Calculated properties

When Zn substituting for Hg in BaHg2 (Imma) (1 in 16) is calculated with PBEsol, the density of states within about 0.4 eV of the Fermi level is 0.698 states/eV per atom.
We ran rev-vdW-DF2 on an Al substitutional on Sn in VSnS2Se2 (P-3m1) (1 of 4 replaced) and found that its density of states within about 0.4 eV of the Fermi level is 0.473 states/eV per atom, its spin polarisation near the Fermi level is 39.99 %, its net spin moment of the cell is 3.424 μB and its largest spin moment on one atom is 0.983 μB.